DFT results

According to r²SCAN+rVV10, the reaction O-Hf(NEtMe)3* + AcOH → O-Hf(NEtMe)2(OAc)* + HNEtMe (co-reactant's ligand exchange; following O-H* + Hf(NEtMe)4 → O-Hf(NEtMe)3* + HNEtMe; the grafted Hf is bonded to one O and one OH of the surface) on α-cristobalite SiO2(101) with 4.9 Q3 silanols (single Si-OH) per nm² (slab model with a 1.63 nm² lateral cell) (remark: not checked against measurements) has an E_ads of the unreacted molecule (negative = bound) of -0.88 eV and an energy change from the separated reactants to the separated products, at the energetically preferred site found of -1.25 eV.